According to PET-OMat-S+D3(BJ) (machine-learned potential), the V_{I} (q = 0) defect in scheelite-type KO4I (24-atom cell, from the pure elements) has a formation enthalpy of 2.57 eV.

At the PBEsol level, hexagonal Mn-Bi compound MnBi (10-10) (P6_3/mmc) (7.3 Å film) shows an E_vac − EF of 4.43 eV.